DFT results

CuMn2Se4 in I41/amd, Co substituting for Mn, 1 in 8 by HSE06 => net magnetic moment of the simulation cell (spin only) 24 Bohr magnetons, maximum local spin moment 4.149 Bohr magnetons
cadmium(II) sulfide (CdS) in Pmmn, No. 59, As_S defect (site 1 of 2), 1 in 12 by LDA (remark: doubtful: the moment doesn't fit the electron count, so bands are partly filled on this k-mesh) => net magnetic moment of the simulation cell (spin only) 0.537 Bohr magnetons, maximum local spin moment 0.207 Bohr magnetons